First-principles data

At the DFT-r2SCAN level, monoclinic WTi3O8 in C2/m shows a calculated band gap of 0.00 eV.